According to RPBE, the Σ41 (338)[1-10] symmetric tilt grain boundary in bcc Mo (remark: not checked against measurements) has a work of separation per unit area of 4.04 J/m².
At the DFT-PBEsol level, the Σ97 (940)[001] symmetric tilt grain boundary in fcc Cu (remark: not checked against measurements) shows a work of separation per unit area of 2.93 J/m².
According to DFT (r2SCAN), the Σ33 (714)[11-2] symmetric tilt grain boundary in bcc W (remark: not checked against measurements) has a work of separation per unit area of 5.02 J/m².